We ran HSEsol on TlAuYLi (space group F4̄3m, No. 216) (remark: doubtful: the gap is so narrow that the bands may be crossed or inverted) and found that its calculated minimum vertical band gap is 1.272 eV.